Calculated properties

When C₂N₂S [Pbca] is calculated with RS-DDH, the calculated direct gap Eg,dir is 6.536 eV.
When Bi₂Te₃ (bismuth telluride) [P3̄m1] (+1% biaxial strain in the (0001) plane) is calculated with PBEsol+D3(BJ), the electron band mass is 0.11 m₀. Measurements on unstrained Bi2Te3 (tetradymite, R-3m) find an electron mass of 0.58 m_e (density-of-states).
When AgCu₂Sc₂ [I4/mmm] is calculated with vdW-DF-cx, the density of states within about 0.2 eV of the Fermi energy is 0.607 states/eV per atom.
We ran PET-MAD-S 1.6 (machine-learned potential) on OsSn2 [I4/mcm] (+3% uniaxial strain along [100], other dimensions held) and found that its E_strain is 12.03 meV per atom and its uniaxial stress σ (positive in tension) is 6.384 GPa.